DFT results

* NbZrCN [No. 123]: rSCAN calculated bandgap energy 0.0 eV